DFT results

With optB88-vdW//r2SCAN+rVV10, we obtain for the reaction Co(CO)3(NO) → Co(CO)2(NO)* + CO* at a full inhibitor layer of aniline (bound by aniline → C6H6N* + ½ H2; 5.4 per nm²) on clean Cu(111) surface (1.48 nm² supercell) (remark: not checked against measurements; a surface atom is drawn up, over an unknown barrier) a ΔE_rxn (separated reactants → adsorbed products) of 1.71 eV.
With transition-state theory on optB88-vdW//r2SCAN+rVV10, we obtain for the reaction O-[C3H9Si]* + Cu(hfac)2 → O-Cu(hfac)* + [C3H9Si]hfac (Cu(hfac)2 = bis(hexafluoroacetylacetonato)copper) at a full inhibitor layer of (dimethylamino)trimethylsilane (bound by SiMe3(NMe2) + H* → SiC3H9* + C2H7N; 2.8 per nm²), less one molecule per cell, on OH-terminated amorphous SiO2 (4.1 OH nm⁻²) (in-plane cell area 1.45 nm², pressure of the gas 10 Pa) (remark: not checked against measurements; from a constrained structure, not a true saddle; one patch of a glass that a learned potential made; the slab has a lower form; with estimated vibrations) a base-10 logarithm of the unimolecular rate constant from the adsorbed state in s⁻¹ at 250 °C of -8.9.